First-principles data

Experimentally, Fe (γ, Fm-3m) has an ordered moment of 0.7 μB (for Fe, neutron diffraction). According to r²SCAN, A15 Fe has a DOS near EF (about ±0.4 eV) of 0.680 states/eV per atom, a degree of spin polarisation around EF of -62.74 % and a highest spin magnetic moment among all atomic sites of 2.828 Bohr magnetons.
According to HSE, Li substituting for Cu in Pt4Cu2Al9 [P-1] (1 in 4) has a DOS near EF (about ±0.4 eV) of 0.192 states/eV per atom.
According to r²SCAN, a substitutional tantalum impurity at the titanium site in tetragonal HfTi₄C₅ [I4/m] (1/12 substitution) has a DOS near EF (about ±0.4 eV) of 0.158 states/eV per atom.
At the GGA-PBEsol level, a substitutional niobium impurity at the iridium site in tetragonal IrO₂ [P4₂/mnm] (1/8 substitution) shows a DOS near EF (about ±0.4 eV) of 0.413 states/eV per atom.
According to HSE, Ta substituting for Ca in CaPd2Sb [Pnma] (1 in 8) has a DOS near EF (about ±0.4 eV) of 0.230 states/eV per atom.
At the revTPSS level, fluorite-type PtSn₂ shows a DOS near EF (about ±0.4 eV) of 0.370 states/eV per atom.
At the PBEsol+D3(BJ) level, B1 CdO shows a DOS near EF (about ±0.4 eV) of 0.303 states/eV per atom.
At the HSE level, rhombohedral Ca₃PtZn₈ [R-3m] shows a DOS near EF (about ±0.4 eV) of 0.362 states/eV per atom.
According to LDA, Sr3MgO [Pm-3m] has a DOS near EF (about ±0.4 eV) of 0.690 states/eV per atom.
At the HSE level, a substitutional nitrogen impurity at the carbon site (site 2 of 2) in rhombohedral TiMoC [R3m] (1/8 substitution) shows a DOS near EF (about ±0.4 eV) of 0.465 states/eV per atom.
At the optB88-vdW level, a neutral Ba vacancy in Ba2SrInO [P4/mmm] (40-atom cell) shows a DOS near EF (about ±0.4 eV) of 0.657 states/eV per atom.
At the SG4 level, rhombohedral SnGe₃Pb₃C₃ [R3m] shows a DOS near EF (about ±0.4 eV) of 0.388 states/eV per atom.